formula & space group & functional & result \\
\hline
rhombohedral BaMg4Sb2Te2 & R-3m, no. 166 & rev-vdW-DF2 & density 4.56 g/cm³ \\
hexagonal magnesium palladium phosphide MgPdP & P-62m, no. 189 & r²SCAN & net magnetic moment 0.00 μB/atom \\
orthorhombic antimony(III) oxide & Pnma, no. 62 & r²SCAN & density-of-states mass of the electrons 2.70 mₑ; electron mass in the lightest direction 0.51 mₑ; electron mass in the heaviest direction 4.05 mₑ; electrons' distance to the next band at their edge 0.00 eV; density-of-states mass of the holes 4.07 mₑ; hole mass in the lightest direction 0.43 mₑ \\
LuAuS2 & R-3m & HSE & calculated least direct gap 3.53 eV \\
NaTlF4 & P4/mmm & r2SCAN+rVV10 & volume 12.7 Å³/atom \\
LiCa3NbN4 & C2/c & r2SCAN with independent particles and HSE06's gap, at long wavelengths & long-wave birefringence by independent particles 0.074; long-wave refractive index by independent particles 2.26 \\
Ag2HgI3Cl & P1 & r²SCAN & formation energy -0.41 eV/atom \\
tetragonal scandium iridium hydride Sc2IrH2 & I4/mmm, no. 139 & GGA-PBEsol & resistivity at 300 K of a square wire 8 nm wide 20.3 μΩ cm \\